formula & system & functional & remark & result \\
\hline
O-precovered W(110) (θ = 0.5 ML, threefold hollows, 2×1 structure) & bis(ethylcyclopentadienyl)ruthenium adsorbed on a full inhibitor layer of aniline (bound by aniline → C6H6N* + ½ H2; 3.5 per nm²), less one molecule per cell,, 1.70 nm² cell & transition-state theory on r2SCAN+rVV10 & not checked against measurements; with estimated vibrations & Arrhenius E$_{a}$ for molecular desorption at 250 °C 1.08 eV; log10 of the attempt frequency for molecular desorption in s⁻¹ at 250 °C 18.2; log10 of the molecular desorption rate constant in s⁻¹ at 150 °C 5.3; log10 of the molecular desorption rate constant in s⁻¹ at 250 °C 7.8; log10 of the molecular desorption rate constant in s⁻¹ at 350 °C 9.5 \\
pristine amorphous HfO$_{2}$ & reaction [C6H5N]H* + Hf(NMe2)4 → [C6H5N]Hf(NMe2)3* + HNMe2 (Hf(NMe2)4 = tetrakis(dimethylamido)hafnium) at a full inhibitor layer of aniline (bound by aniline → C6H6N* + H*; 1.7 per nm²), 1.19 nm² cell & rev-vdW-DF2//r2SCAN+rVV10 & not checked against measurements; one patch of a glass that a learned potential made & transition-state level, with the zero of energy at the separated reactants 0.55 eV; barrier height measured from the adsorbed state 1.97 eV; E(adsorbed products) − E(separated reactants) -0.28 eV; ΔE, separated reactants → separated products -0.15 eV \\
TiN(111), with a full layer of O in the places of the next N, and H on one O in three, carrying the product of Ru(chd)(CO)3 → Ru(chd)(CO)2* + CO & reaction Ru(chd)(CO)2* + H2 → Ru(chd)(CO)(H2)* + CO, 0.93 nm² cell, gas at 10 Pa & transition-state theory on r2SCAN+rVV10 & not checked against measurements; the ligand could probably leave far faster unaided; the saddle may be that of another motion; with estimated vibrations & log10 of the attempt frequency for reaction from the adsorbed state in s⁻¹ at 250 °C 10.6; log10 k$_{fwd}$ (k$_{fwd}$ in s⁻¹, adsorbed reactant) at 250 °C -7.1 \\
dried amorphous SiO2, with strained, exposed Si and 1.4 free OH per nm² & tricarbonyl(trimethylenemethane)ruthenium adsorbed on a full inhibitor layer of (dimethylamino)trimethylsilane (bound by SiMe3(NMe2) → SiC3H9* + C2H6N*; 0.7 per nm²), 1.45 nm² cell & transition-state theory on optB88-vdW//r2SCAN+rVV10 & not checked against measurements; one patch of a glass that a learned potential made; the slab has a lower form; with estimated vibrations & Arrhenius E$_{a}$ for molecular desorption at 250 °C 0.83 eV; log10 of the molecular desorption rate constant in s⁻¹ at 150 °C 7.7; log10 of the molecular desorption rate constant in s⁻¹ at 250 °C 9.6; log10 of the molecular desorption rate constant in s⁻¹ at 350 °C 10.9 \\
bare Ru(0001) slab & reaction [C2H5S]* + Ru(tmm)(CO)3 → [C2H5S]Ru(tmm)(CO)2* + CO (Ru(tmm)(CO)3 = tricarbonyl(trimethylenemethane)ruthenium) at a full inhibitor layer of diethyl sulfide (bound by Et2S → C2H5S* + C2H5*; 2.5 per nm²), 1.57 nm² cell & r2SCAN+rVV10 & an unconfirmed saddle & Ru–S distance between the reacting atoms in the transition state 3.14 Å; Ru–C distance between the reacting atoms in the transition state 2.50 Å \\